Ga6NiLa2(110) slab (space group Fm-3m), film thickness 12.5 Å by HSE06 → density of states N(E) averaged over approximately EF ± 0.2 eV 0.409 states/eV per atom
AlCuAg (space group P2_1/m) by WC → density of states N(E) averaged over approximately EF ± 0.2 eV 0.268 states/eV per atom
Cu2NiPd(11-20) slab (space group R-3m), film thickness 7.8 Å by HSEsol → density of states N(E) averaged over approximately EF ± 0.2 eV 0.229 states/eV per atom, spin polarisation near the Fermi level 9.48 %, largest atomic spin magnetic moment 0.958 Bohr magnetons
MgCuZn2Se4 (space group I-42m), (100) surface, 14.0 Å film by HSE06 → density of states N(E) averaged over approximately EF ± 0.2 eV 0.306 states/eV per atom
Au3Zr2Mg, (101)-cut slab, t_film ≈ 12 Å, surface ∥ parent {301}_tet, Ag replacing the outermost Au by r²SCAN → density of states N(E) averaged over approximately EF ± 0.2 eV 0.738 states/eV per atom
Pd2Ba3Ge4(110) slab (space group C2/m), film thickness 11.9 Å by PBEsol → density of states N(E) averaged over approximately EF ± 0.2 eV 0.688 states/eV per atom
AuRu4Sc5(101) slab (space group P4/mmm), film thickness 9.4 Å by HSE06 → density of states N(E) averaged over approximately EF ± 0.2 eV 0.459 states/eV per atom
Zn2Pd3Pt2, (100)-cut slab, thickness ≈ 13 Å, indices referred to the ordered cell, Ni substituted for the outermost Pd by vdW-DF-cx (remark: doubtful: the average over energy may be far from the value at the Fermi level itself, and can even change the other way) → density of states N(E) averaged over approximately EF ± 0.2 eV 0.866 states/eV per atom
Rh2Mg, (10-10)-cut slab, ca. 13 Å thick, outermost magnesium exchanged for cadmium by HSE12s → density of states N(E) averaged over approximately EF ± 0.2 eV 0.498 states/eV per atom
MoV11(001) slab (space group Immm), film thickness 19.0 Å by vdW-DF3-opt2 → density of states N(E) averaged over approximately EF ± 0.2 eV 1.596 states/eV per atom
Cu8BaP4(100) slab (space group P-1), film thickness 15.1 Å by HISS → density of states N(E) averaged over approximately EF ± 0.2 eV 0.216 states/eV per atom
AuFeSb4(110) slab (space group P2/m), film thickness 12.5 Å by MS-PBEl → density of states N(E) averaged over approximately EF ± 0.2 eV 0.261 states/eV per atom
Ta7Nb (space group I4/mmm), (100) surface, 9.3 Å film by r²SCAN (remark: doubtful) → density of states N(E) averaged over approximately EF ± 0.2 eV 1.339 states/eV per atom
WTa5 (space group P4/mmm) by PBEsol → density of states N(E) averaged over approximately EF ± 0.2 eV 1.094 states/eV per atom
PtAs(10-10) slab (space group P6_3/mmc), film thickness 10.1 Å by HSE06 (remark: doubtful) → density of states N(E) averaged over approximately EF ± 0.2 eV 0.461 states/eV per atom
Pd3Sc2Mg(101) slab (space group P4/mmm), film thickness 9.3 Å by BLYP → density of states N(E) averaged over approximately EF ± 0.2 eV 0.597 states/eV per atom
CuNiSc(100) slab (space group Cmcm), film thickness 5.9 Å by PBEsol → density of states N(E) averaged over approximately EF ± 0.2 eV 0.600 states/eV per atom
CuSc2Se(001) slab (space group Cmcm), film thickness 11.6 Å by HISS → density of states N(E) averaged over approximately EF ± 0.2 eV 0.328 states/eV per atom
Au2Cu3Al2 (space group C2/m), (001) surface, 6.3 Å film by r²SCAN+SOC → density of states N(E) averaged over approximately EF ± 0.2 eV 0.423 states/eV per atom
ZnMg2Si, (010)-cut slab, thickness ≈ 8 Å, indices referred to the ordered cell, Al substituted for the outermost Mg by AM05 → density of states N(E) averaged over approximately EF ± 0.2 eV 0.390 states/eV per atom
SnTa (space group P2_13) by rMS-RPBEl → density of states N(E) averaged over approximately EF ± 0.2 eV 0.367 states/eV per atom
Ga6FeY2, (111)-cut slab, thickness ≈ 15 Å, indices referred to the ordered cell, Al substituted for the outermost Ga by PBEsol → density of states N(E) averaged over approximately EF ± 0.2 eV 0.506 states/eV per atom, spin polarisation near the Fermi level -25.14 %, largest atomic spin magnetic moment 1.777 Bohr magnetons
PtPS(001) slab (space group P2_13), film thickness 8.7 Å by MS-B86bl → density of states N(E) averaged over approximately EF ± 0.2 eV 0.315 states/eV per atom
Al3Mn4Ta (space group P4/mmm) by SOGGA → density of states N(E) averaged over approximately EF ± 0.2 eV 0.904 states/eV per atom, spin polarisation near the Fermi level -50.18 %, largest atomic spin magnetic moment 2.684 Bohr magnetons
Mg3Ca(10-11) slab (space group P6_3/mmc), film thickness 11.8 Å by HISS → density of states N(E) averaged over approximately EF ± 0.2 eV 0.532 states/eV per atom
Ga4Rh5Fe(110) slab (space group P4/mmm), film thickness 8.4 Å by HSE06 → density of states N(E) averaged over approximately EF ± 0.2 eV 0.324 states/eV per atom, spin polarisation near the Fermi level -5.10 %, largest atomic spin magnetic moment 3.714 Bohr magnetons
YScAgZn (space group F-43m), (110) surface, 9.8 Å film by LDA → density of states N(E) averaged over approximately EF ± 0.2 eV 0.923 states/eV per atom
Ag3NiHf2(110) slab (space group P4mm), film thickness 7.2 Å by AM05 → density of states N(E) averaged over approximately EF ± 0.2 eV 0.662 states/eV per atom, largest atomic spin magnetic moment 0.002 Bohr magnetons
NiRu2Sc3 (space group P4/mmm) by PBEsol (remark: doubtful) → density of states N(E) averaged over approximately EF ± 0.2 eV 0.391 states/eV per atom
Ni4CaSi6(001) slab (space group I-42m), film thickness 4.2 Å by r²SCAN (remark: doubtful) → density of states N(E) averaged over approximately EF ± 0.2 eV 0.418 states/eV per atom
SrMgAg, (100) film, about 8 Å thick (on the ordered crystal's own axes), with Cu for the outermost Ag by MGGAC (remark: doubtful) → density of states N(E) averaged over approximately EF ± 0.2 eV 0.564 states/eV per atom
ZrTiPd2, (110) film, about 13 Å thick (on the ordered crystal's own axes), with Ni for the outermost Pd by HSE06 → density of states N(E) averaged over approximately EF ± 0.2 eV 0.634 states/eV per atom